{"formula": "aqueous half-reaction [MoF(OH)3(H2O)2] + e⁻ ⇌ [MoF(OH)3(H2O)2]⁻", "xc": "ωB97M-V/SMD//B3LYP-D4 with 12 explicit outer waters", "remark": "the method's mean absolute error on like measurements is 0.19 V", "standard half-cell reduction potential versus SHE [V]": -0.33}
{"formula": "Y–Sc co-doped polar o-phase HfO2 (Pca2_1) with Y on 6.25% and Sc on 6.25% of cation sites, compensated by vacancies on 3.12% of O sites", "case": "zero pressure, single Hf28Y2Sc2O62 SQS realization, lowest switching path found with all atoms free to move independently, 32 f.u.", "xc": "DFT (r2SCAN)", "remark": "not checked against measurements", "polarization switching barrier [meV per formula unit]": 36.5}
{"formula": "Si(100)-(2×1), with one OH and one H on each dimer, and every OH on the same side of the row", "case": "reaction O-H* + Hf(NEtMe)4 → O-Hf(NEtMe)3* + HNEtMe (first ligand exchange), 1.18 nm² cell", "xc": "rev-vdW-DF2//r2SCAN+rVV10", "remark": "not checked against measurements", "reaction energy from separated reactants to separated products [eV]": -1.55, "reaction energy ΔE, separated reactants → separated products, at the most favorable site found [eV]": -1.67, "product-complex energy relative to the separated reactants (products adsorbed, not yet desorbed) [eV]": -2.13, "energy required to desorb the gaseous product [eV]": 0.58}
{"formula": "amorphous SiO2 with 4.1 OH per nm²", "case": "reaction O-H* + HfCp(NMe2)3 → O-Hf(C5H5)(NMe2)2* + HNMe2 (HfCp(NMe2)3 = (cyclopentadienyl)tris(dimethylamido)hafnium) at a full inhibitor layer of butylphosphonic acid (bound by BuPO3H2 + OH* → PC4H10O3* + H2O; 3.4 per nm²), less one molecule per cell,, 1.45 nm² cell, gas at 10 Pa", "xc": "transition-state theory on r2SCAN+rVV10", "remark": "not checked against measurements; a spectator ligand has slipped on or left its metal; one patch of a glass that a learned potential made; the slab has a lower form; with estimated vibrations", "log10 of the prefactor of the reaction from the adsorbed state in s⁻¹ at 250 °C": 10.2, "log10 of the rate constant from the adsorbed state in s⁻¹ at 250 °C": -1.6}
{"formula": "amorphous phase of In-Ga-Zn-O with 2:1:1 cation stoichiometry", "case": "In atom (bonded to 6 O at 2.11 to 2.46 Å), quenched sample no. 6, free of defects", "xc": "LAK on r2SCAN geometries", "remark": "such values missed their lab check, which had only other elements; a learned potential made the glass", "nuclear quadrupole interaction constant C_Q(¹¹⁵In) [MHz]": 220}
{"formula": "an antiparallel bilayer of PtSe2 in AbC AcB stacking", "case": "under a vertical pressure of 2 GPa, sites lettered from the bottom, anions in capitals", "xc": "optB86b-vdW", "remark": "not checked against measurements", "ΔV (top vacuum − bottom vacuum) [mV]": 107.3, "rigid-layer shear (C) mode frequency [cm^-1]": 23.0, "layer-breathing phonon frequency with the layers treated as rigid [cm^-1]": 37.9, "V_top − V_bottom (mean electrostatic potential at each layer's atoms) [mV]": 91.7}
{"formula": "amorphous InGaZnO4", "case": "Ga atom (with a share of the trapped electrons; neighbours O at 1.88, 1.91 and 1.93 Å; nearest metal Ga at 2.70 Å; 3.1 Å from the defect) at interstitial H (charge -1; as a hydroxyl; nearest metals Zn at 2.6 Å, Zn at 2.7 Å, In at 2.7 Å, Ga at 3.1 Å and Ga at 3.3 Å)", "xc": "r2SCAN ΔSCF", "remark": "not checked against measurements; a learned potential made the glass; metals trap two of the electrons, and in HSE06 such forms are almost never as stable as charge +1; includes a lasting rearrangement of the glass; without the cell's charged background, about 0.2 eV higher per unit of positive charge", "EB(Ga 2p) − ⟨EB(Ga 2p, defect-free film)⟩ [eV]": -0.73}
{"formula": "Al(CH3CH(CH2)CH3) adsorbed on Al/Ni-terminated NiAl(110)", "xc": "r2SCAN+rVV10//rev-vdW-DF2", "remark": "the same calculation in rev-vdW-DF2 missed its lab check", "E_f [reference phases: Al(s), CH4(g), H2(g)] [eV]": 1.67}
{"formula": "Ca/Hf co-doped rocksalt AlN with 12.5% Ca and 12.5% Hf on the cation sites", "case": "zero stress, one Al36Ca6Hf6N48 special quasirandom structure (SQS)", "xc": "r2SCAN+rVV10", "mean atomic charge of Al from Bader analysis [e]": 2.52, "mean atomic charge of Hf from Bader analysis [e]": 2.40, "mean atomic charge of Ca from Bader analysis [e]": 1.38, "mean atomic charge of N from Bader analysis [e]": -2.36}
{"formula": "monoclinic zirconium(IV) oxide", "case": "defect pair of an oxygen vacancy and a zirconium vacancy, charge -1, spin 1/2, on the O site with 3 Zr at a mean 2.09 Å, about C1 symmetry, nucleus: Zr with 7 O at 2.02 to 2.29 Å, 2.15 Å from the atom with the most spin", "xc": "DD-PBE0 on HSE06 geometries", "remark": "this charge is never the stable one; the isotropic part is numerically unsure by about 3 MHz; the isotropic part lacks core polarization", "⁹¹Zr isotropic hyperfine coupling constant [MHz]": 12.4}
{"formula": "reaction H2O* + Cl* → HCl* + OH* on Mo/Si-terminated tetragonal MoSi2(110)", "xc": "r2SCAN+rVV10//rev-vdW-DF2", "remark": "not checked against measurements", "reaction energy at infinite separation of the adsorbed species [eV]": 0.82}
{"formula": "Mg/Ti co-doped rocksalt GaN with 25% Mg and 25% Ti on the cation sites", "case": "zero stress, one Ga24Mg12Ti12N48 special quasirandom structure (SQS)", "xc": "r2SCAN+rVV10", "average volume per cation [Å3]": 19.15}
{"formula": "hafnium monosilicide", "sg": "Pnma", "case": "oxygen in an interstitial position", "xc": "PBEsol + defect scattering theory", "remark": "not checked against measurements; only the initial slope, as a whole at.% may add far less; spin-orbit coupling would change it", "orientationally averaged specific residual resistivity (dilute limit) [μΩ cm per at.%]": 32.6}
{"formula": "wurtzite beryllium monoxide", "sg": "P6_3mc", "case": "oxygen-site boron", "xc": "DD-RSH-CAM", "remark": "the host's gap may be too wide", "(-/0) thermodynamic transition level above the valence band edge [eV]": 6.84, "(-/0) thermodynamic transition level below the conduction band edge [eV]": 4.83, "(2-/-) thermodynamic transition level above the valence band edge [eV]": 7.99, "(2-/-) thermodynamic transition level below the conduction band edge [eV]": 3.69, "(3-/2-) thermodynamic transition level above the valence band edge [eV]": 8.72, "(3-/2-) thermodynamic transition level below the conduction band edge [eV]": 2.96}
{"formula": "bixbyite diindium trioxide", "sg": "Ia-3", "case": "diffusion of interstitial gallium, path: the lowest for long-range travel, charge +3", "xc": "DFT (PBEsol)", "remark": "a rival form or path lies close; not checked against measurements", "ΔVm (> 0 if the migration barrier rises under compression) [Å3]": -3.7, "biaxial strain sensitivity of the activation energy for migration, (001) plane, tension positive, signed minimum over orientations [meV/%]": -31, "dE_m/dε for in-plane biaxial strain, (001) plane (ε > 0 in tension, max. over orientations) [meV/%]": 87, "minimum strain derivative of the migration barrier over orientations, uniaxial stress along [110] (tensile strain positive) [meV/%]": -51, "maximum strain derivative of the migration barrier over orientations, uniaxial stress along [110] (tensile strain positive) [meV/%]": 100}
{"formula": "Mn segregated at the Σ5 (310)[001] symmetric tilt grain boundary in fcc Cu", "case": "Cu-site substitution, d = 2.1 Å from the GB plane, GB area per solute 0.81 nm²", "xc": "DFT (r2SCAN)", "remark": "this method missed its lab check", "impurity segregation energy with respect to the substitutional position in bulk Cu (negative = attractive) [eV]": -0.06}
{"formula": "clean Cu(111) vs. SiOCH modelled as methylated a-SiO2 with 2.8 Si-CH3/nm² and 1.4 OH/nm²", "case": "initial uptake of (2,4-dimethylpentadienyl)(ethylcyclopentadienyl)ruthenium after the inhibitor (dimethylamino)trimethylsilane (100 Pa; a layer with a one-molecule gap in each cell wherever it stays, which leaves SiOCH with none), precursor gas at 10 Pa", "xc": "transition-state theory on rev-vdW-DF2//r2SCAN+rVV10 (no better than guessing on published processes)", "remark": "this method missed its lab check on sticking probabilities; first steps on ideal surfaces, not a film's selectivity; one patch of a glass that a learned potential made; the limits are for a further step that takes 1 s or no time; the slab may have a lower form; this approach missed its lab check on selectivity; uptake on Cu(111) may be too high; uptake on SiOCH may be too low", "lower bound on log10 of the ratio of uptake rates, Cu(111) to SiOCH, at 150 °C": 4.3, "upper limit of log10(R_Cu(111)/R_SiOCH) for uptake at 150 °C": 5.8}
{"formula": "monoclinic (P21/c) Hf0.5Zr0.5O2 with Si on 6.25% of the cation sites", "case": "clamped to the polar phase's (001) plane at +2% biaxial strain, in its own lowest orientation, one quasi-random Hf15Zr15Si2O64 cell", "xc": "DFT-LDA", "remark": "not checked against measurements", "shortest lattice parameter of the pseudocubic cell [Å]": 5.062, "intermediate pseudocubic lattice constant [Å]": 5.079, "longest pseudocubic lattice parameter [Å]": 5.331}
{"formula": "AlMe2Cl adsorbed on bare Co(0001)", "case": "coverage 1.19 per nm², intact", "xc": "r2SCAN+rVV10", "remark": "partly dissociated, with a bond stretched by over 18%; at best metastable, as a reacted form is lower in r2SCAN+rVV10", "largest adsorption-induced change in C-H bond length [Å]": 0.043}
{"formula": "Si at the P site of monolayer black phosphorus (free-standing)", "xc": "r2SCAN+rVV10", "remark": "such values missed their lab check", "(-/0) thermodynamic transition level above the valence band edge [eV]": 0.77, "(-/0) thermodynamic transition level below the conduction band edge [eV]": 0.26, "(0/-1) charge transition level relative to the vacuum level [eV]": -4.42}
{"formula": "substitutional B on a threefold-coordinated C site with three Si neighbors near the 4H-SiC/SiO2 interface (polar faces)", "case": "0.9 Å deep in 4H-SiC, interface 2, C-face (000-1) 4H-SiC/SiO2", "xc": "TASK", "remark": "one site in one model; shallow levels aren't counted", "trap charge state in equilibrium with EF at Ev of 4H-SiC [e]": 0.00, "stable charge state for EF at the 4H-SiC conduction band minimum [e]": -1}
{"formula": "isolated neutral Cl–Tl diatomic system", "case": "zero of energy at infinitely separated atoms, lowest electronic state obtained", "xc": "scalar-relativistic r2SCAN", "remark": "not checked against measurements", "interatomic potential at 0.7 Å [eV]": 660.6, "interatomic potential at 0.8 Å [eV]": 398.6, "interatomic potential at 0.9 Å [eV]": 246.6}
{"formula": "the gas-phase dissociation MoCp(CO)3⁺ → MoCp(CO)2⁺ + CO", "xc": "ωB97M-V//ωB97X-D3(BJ)", "remark": "not checked against measurements; far from the other functionals; a ground state's spin is unsure", "ΔE of dissociation at 0 K [eV]": 1.57}
{"formula": "aqueous equilibrium [NbO(OH)4(H2O)]⁻ + C2H2O4 ⇌ [NbO(C2O4)(OH)2(H2O)]⁻ + 2 H2O", "case": "ligand, in any protonation state: oxalate", "xc": "ωB97M-V/SMD//B3LYP-D4 with 12 explicit outer waters", "remark": "not checked against measurements, and ωB97M-V/SMD's mean absolute error on binding constants is 1.8 log units", "logarithm of the equilibrium constant (log_10 K) at 25 °C": 14.0, "standard Gibbs free energy of reaction at 25 °C [kJ mol⁻¹]": -79.7}